DFT results

According to HISS, an O vacancy with added H near the interface of amorphous HfO2 on amorphous SiO2 (0.3 Å into the amorphous HfO2 from interface 1) (remark: one site in one model; its depth differs with its charge; the same calculation in HSE06 missed its lab check) has a trap energy E_T − E_V for the +1/-1 transition, with respect to the a-HfO2 valence band of 4.57 eV.
At the HSE06 level, interstitial hydrogen near the interface between amorphous HfO2 and the underlying amorphous Al2O3 (1.4 Å from interface 2 in a-Al2O3, bonded to 1 O for q = +1 and to 2 Hf for q = -1) (remark: one site in one model; a metastable level; the H stays a proton, with its electrons on the stack's own atoms; this method missed its lab check) shows a trap energy E_T − E_V for the +1/0 transition, with respect to the a-HfO2 valence band of 4.58 eV, a trap level (+1/0) below E_C of a-HfO2 of 0.97 eV, a trap energy E_T − E_V for the +1/0 transition, with respect to the a-Al2O3 valence band of 4.39 eV and a trap level (+1/0) below E_C of a-Al2O3 of 1.04 eV.